{"formula": "Ag2CuSiTe4", "sg": "No. 121", "case": "uniaxial [001] strain of +3%", "xc": "DFT-r2SCAN", "lowest zone-centre optic mode frequency (negative when imaginary) [cm-1]": 47.16}
{"formula": "GaAl3Sb3As", "sg": "No. 25", "case": "+1.5% (100) biaxial strain", "xc": "BEEF-vdW", "strain-induced change in total energy [meV per atom]": 4.282, "⟨σ∥⟩ (tension positive) [GPa]": 1.581}
{"formula": "Nb2MoO8", "sg": "P1", "xc": "DFT-PBEsol", "lowest zone-centre optic mode frequency (negative when imaginary) [cm-1]": 57.89, "mean high-frequency relative permittivity": 5.472, "directionally averaged long-wavelength refractive index": 2.339}
{"formula": "PtPb2", "sg": "Fm-3m", "xc": "SOGGA", "V/N [Å³ per atom]": 25}